Calculated properties

Q: What does r²SCAN+rVV10 give for Y5Ge2Te2 in Cmce?
A: The E_form is -1.23 eV/atom.

Q: What does DFT-r2SCAN give for Y₂AuSi₃ in No. 69?
A: The E_form is -0.85 eV/atom.

Q: What does optB86b-vdW give for TaMoSe4 in P-6m2?
A: The E_form is -0.74 eV/atom.

Q: What does r²SCAN+rVV10 give for BaBiZnF₇ in No. 14?
A: The E_form is -3.12 eV/atom.

Task: estimate the r²SCAN+D4 result for bismuth oxyiodate in No. 29.
Answer: E_form -0.84 eV/atom

As measured, La2O3 (P-3m1) has a formation enthalpy of -1794.1 kJ/mol (298 K).
Q: What does DFT-r2SCAN give for cubic lanthanum oxide in No. 206?
A: The E_form is -3.68 eV/atom.

Q: What does rev-vdW-DF2 give for Th₂AsN₂ in No. 164?
A: The E_form is -1.58 eV/atom.

Task: estimate the r²SCAN+rVV10 result for Cs3Ag3As2 in R-3m.
Answer: E_form -0.44 eV/atom